Q: What does DFT-r2SCAN give for beryllium hopping between interstitial positions in Ge (path: the lowest for long-range travel, charge +2) (remark: this method missed its lab check)?
A: The activation volume for migration (positive when the barrier increases with pressure) is -3.0 Å³, the slope of migration energy vs. tensile biaxial strain in the (001) plane is 17 meV/% and the slope of the hopping barrier versus tensile strain for uniaxial loading along [110] is 8 meV/%.

Q: What does transition-state theory on RPBE//r²SCAN+rVV10 give for the reaction SiH4(g) → SiH3* + H* (dissociative adsorption) at two neighbouring atoms of a step's edge (bare C and bare C) on otherwise H-covered 4H-SiC(0001) with bilayer steps (2.62 nm² cell) (remark: r2SCAN+rVV10 missed its lab check on barriers; a spin crossing wasn't calculated; its electronic state is in doubt)?
A: The base-10 logarithm of the per-site rate (s⁻¹, per free site) of barrier crossing from the gas at 1 Torr and 1100 °C is 2.6, the base-10 logarithm of the per-site rate (s⁻¹, per free site) of barrier crossing from the gas at 1 Torr and 1350 °C is 3.0 and the base-10 logarithm of the per-site rate (s⁻¹, per free site) of barrier crossing from the gas at 1 Torr and 1600 °C is 3.3.

Q: What does r²SCAN on HSE06 geometries give for P on N's site in wurtzite AlN (P63mc) (charge +1, spin 1/2, about C3v symmetry, nucleus: Al with 3 N at 1.85 to 1.88 Å and 1 P at 2.22 Å, 2.22 Å from the atom with the most spin, mean of 3 alike) (remark: the isotropic part lacks core polarization)?
A: The isotropic ²⁷Al HFCC is -12.8 MHz and the b(²⁷Al) = (A∥ − A_iso)/2 is 1.27 MHz.

Task: estimate the optB88-vdW//rev-vdW-DF2 result for the dissociation of SiI2N(C(CH3)(NCH(CH3)2))(CH(CH3)2)* into SiIN(C(CH3)(NCH(CH3)2))(CH(CH3)2)* and I* on the Si-terminated NiSi2(111) surface (remark: the same calculation in rev-vdW-DF2 missed its lab check).
Answer: activation energy from the adsorbed reactant 0.34 eV

Task: estimate the r²SCAN + T-matrix and Boltzmann transport result for magnesium replacing aluminum (Mg_Al) in α-Al2O3 (q = -1, w/o free-carrier scattering, directional avg.) (remark: this method missed its lab check on dopants that give free carriers; the defect's scattering is probably a little low).
Answer: κL at 300 K with 1 × 10¹⁷ defects/cm³ 39.5 W/(m K), κL at 300 K with 1 × 10¹⁸ defects/cm³ 39.5 W/(m K), lattice thermal conductivity (LTC) with 1 × 10^19 defects/cm^3 at T = 300 K 39.4 W/(m K), κph (T = 300 K, N_def = 1 × 10²⁰ cm⁻³) 38.0 W/(m K) and κ_lat(300 K) at a defect concentration of 1×10²¹ cm⁻³ 31.2 W/(m K)

Q: What does LAK give for interstitial O in a heterostructure of monoclinic ZrO2(010) between TiN(001) electrodes (2.1 Å from the outermost atomic plane of the electrode at interface 2, 9.2×10¹³ cm⁻²) (remark: one site in one model; the defect moves or rebonds away from this site)?
A: The number of electrons transferred from the defect to the electrode (Bader) is -0.61 and the Q_Bader(O) is -1.39 e.

Q: What does LAK on r²SCAN geometries give for a Ga atom (bonded to 4 O; 3.87 Å from the defect) at an O vacancy holding two H (charge 0; as two H on metals; the missing O was bonded to 2 In and 2 Zn; nearest metals In at 1.9 Å, In at 2.2 Å, Zn at 2.3 Å, Zn at 2.3 Å and Ga at 3.4 Å) in underdense amorphous InGaZnO4 of density 5.24 g/cm³ (remark: such values missed their lab check; a learned potential made the glass)?
A: The nuclear quadrupole coupling constant C_Q of ⁷¹Ga is 18.5 MHz.

Q: What does PBEsol ΔSCF on r²SCAN+rVV10 geometries give for a surface Ti atom (bonded to 8 Si, and to Cl and Zr of the adsorbate; level with the adsorbate-free surface's top heavy atom; one of 2 alike) beside intact adsorbed ZrCl4 on bare C54-TiSi2(001) (coverage 0.64 per nm²) (remark: its lab check passed, but had no case like this; the thin slab distorts; the surface is metastable, as it has a lower form; partly dissociated, with a bond stretched by over 18%)?
A: The EB(Ti 2p3/2) − EB(substrate Ti 2p3/2) is 0.56 eV.